DFT results

Task: estimate the rev-vdW-DF2 result for HCOOH adsorbed on CO-precovered Ir(111) with 3.9 CO per nm² (1.03 nm² cell).
Answer: closest O(ads)–Ir(surf) contact 2.19 Å, maximum O–C bond distance in the adsorbate 1.30 Å, r(C–H) within the adsorbate 1.10 Å and r(O–H) within the adsorbate 1.02 Å